We ran HSE06 on a fourfold-coordinated vacancy adjacent to one Mg dopant in polar HfO2 at Δμ(O) = −3 eV and found that its thermal ionization energy of the first trapped electron is 1.93 eV and its E_relax for the first trapped electron is 1.32 eV.